Simulation summary

Fe3Rh4Sn [P4/mmm] / DFT (r2SCAN) / electrons per atom (filled shells, Sn 5p) 2.9 / band centre from the Fermi level (filled shells, Sn 5p) -4.50 eV
Y3Sc2Ag3 [Immm] / DFT (r2SCAN) / plasma frequency 3.20 eV / rms Fermi velocity 3.18 ×10⁵ m/s / resistivity times mean free path 16.8 ×10⁻¹⁶ Ω m² / lowest plasma frequency 2.59 eV / highest plasma frequency 3.72 eV / resistivity times mean free path along best axis 14.3 ×10⁻¹⁶ Ω m²
Hf2Co2Cu [Immm] / DFT (r2SCAN) / resistivity times mean free path along worst axis 19.0 ×10⁻¹⁶ Ω m²
VPd7 [I4/mmm] / DFT (r2SCAN) / resistivity times mean free path along worst axis 18.9 ×10⁻¹⁶ Ω m²